Calculated properties

| compound | space group | theory | remark | result |
|---|---|---|---|---|
| RbZn4As3 | P4/mmm, tetragonal | r²SCAN | without LO-TO splitting | highest zone-center phonon 232 cm⁻¹ |
| KAl2TaO6 | R-3, rhombohedral | SCAN | - | electron effective mass 1.31 electron masses |